Computed values

CaPuP2O8 (C2/m, #12) / r2SCAN+U / main component V_zz of the EFG tensor at Ca -4.68 ×10²¹ V/m² / η of the EFG at Ca 0.57 / abs(C_Q) for Ca 4.61 MHz / highest ν_NQR(Ca) 0.955 MHz / main component V_zz of the EFG tensor at P -3.36 ×10²¹ V/m² / η of the EFG at P 0.36
Au2PtBa5O (Cmc21, #36) / DFT (r2SCAN) / E_form -1.2 eV per atom
CaNaCl3 (R-3, #148) / r2SCAN+rVV10 / electron effective mass in the ab plane 0.43 mₑ / electron mass parallel to the c-axis 0.47 mₑ
RuRhBaO6 (P312, #149) / DFT (r2SCAN) / bulk modulus K 96 GPa